Formula; Space group; Case; Functional; Remark; Result; expt.
InGa2Sb3; Imm2; (010) surface, 20.2 Å film; PET-MAD-S 1.6 (machine-learned potential); -; γ_surf 0.5 J/m^2; -
ordered PtSe0.75S1.25; -; isolated sheet; DFT-PBEsol; doubtful: the cell and its end members may not have kept one structure; ΔE_mix vs. isostructural 2D PtS2 and 2D PtSe2 4.426 meV per atom; -
In2GaNSb2; I-4m2; (100) surface, 4.1 Å film; DFT-PBEsol; -; "mean nearest-neighbor separation 2.345 Å; slab thickness between the outermost nuclei 4.453 Å; closest atom–atom distance 2.044 Å"; -
TiMo; Cmmm; (010) surface, 6.9 Å film; DFT-PBEsol; -; γ_surf 2.4 J/m^2; -
AgInBi (100); Imm2; 6.4 Å thick film; DFT-r2SCAN; -; DOS within ~0.2 eV of E_F 0.328 states/eV per atom; -
CrB-type SrSi (100); Cmcm; 4.8 Å thick film; PBE+D3; -; workfunction 2.8 eV; -
Ga4P3N; P-43m; neutral P-on-Ga antisite, 32-atom cell, from the pure elements; PET-MAD-S 1.6 (machine-learned potential); -; ΔE_f 1.6 eV; -
SnSi7; Pmm2; neutral Sn vacancy, 32-atom cell, Si-rich; MACE-MPA-0 (machine-learned potential); -; ΔE_f 2.4 eV; -
Mg3Zn2O5; C2/m; -; MACE-MPA-0 (machine-learned potential); -; "modulus of rigidity (Hill average) 87.18 GPa; E_VRH 220.8 GPa; isotropic Poisson ratio (VRH) 0.267; polycrystalline longitudinal sound velocity 7.565 km s⁻¹; isotropic aggregate V_S 4.268 km s⁻¹; Θ_D (elastic) 659.6 K"; -
ordered Ge0.5SiSn0.5C (100); I-4m2; 6.9 Å thick film; DFT-r2SCAN; -; "mean nearest-neighbor separation 2.003 Å; slab thickness between the outermost nuclei 5.621 Å; closest atom–atom distance 1.812 Å"; -
TiNbC2; P4/mmm; -; DFT-PBEsol; -; DOS within ~0.4 eV of E_F 0.307 states/eV per atom; -
delafossite AgAlO2; R-3m; (11-20) surface, 5.8 Å film; HSE06@PBE; -; EA 3.7 eV; -
HfZrN (100); Pmn21; 6.6 Å thick film; r2SCAN+SOC; doubtful: it includes the strain energy of another functional's geometry; γ_surf 2.4 J/m^2; -
Ti5NbN6; P-3m1; -; DFT-r2SCAN; -; DOS within ~0.4 eV of E_F 0.421 states/eV per atom; -
orthorhombic Mo2C (010); -; 9.1 Å thick film; BLYP; -; workfunction 3.5 eV; Mo2C (phase not stated): work function = 4.74 eV
LaCuSb2; P4/nmm; neutral V_La, calculated in a cell of 32 atoms; DFT-r2SCAN; -; DOS within ~0.4 eV of E_F 0.343 states/eV per atom; -